TaRuBa2O6 (P4/mmm, No. 123) (under biaxial strain of +3% in the (001) plane, other dimensions fixed) was studied in SCAN, where its density of states within about 0.2 eV of the Fermi level equals 0.488 states/eV per atom and its largest spin moment on one atom equals 0.000 μB.

ScGe2GaTe5 (P3m1, No. 156) was studied in DFT-LDA, where its formation energy equals -0.4 eV per atom.

ordered CdS0.5Se0.5 (Pm, No. 6) was studied in DFT (PBEsol), where its lattice constant a equals 7.305 Å, its lattice constant b equals 4.217 Å, its lattice constant c equals 13.75 Å, its density equals 5.266 g/cm³, its mean distance to the nearest neighbour equals 2.554 Å and its β of the conventional cell equals 90.02 °.

Within MACE-MPA-0 (machine-learned potential), a 2D sheet of NbLuN2Br2 is found to have a formation energy of -1.4 eV per atom.

Ti2CaEuO6 (P4/mmm, No. 123) (with the lattice vectors of EuSrTi2O6) was studied in DFT (PBEsol), where its mean distance to the nearest neighbour equals 2.101 Å and its mean distance from the Ca site to its 12 nearest neighbours equals 2.751 Å.

Within optB88-vdW, KRb2AsF6 (Fm-3m, No. 225) (remark: doubtful) is found to have a mean electron effective mass of 1.27 electron masses.

ordered Si0.5Ge0.5 (P63/mmc, No. 194) was studied in r2SCAN meta-GGA, where its bulk modulus equals 83 GPa.

Within DFT (PBEsol), ordered Mg0.6Zn0.4O (C2/m, No. 12) is found to have a mean electron effective mass of 0.28 electron masses.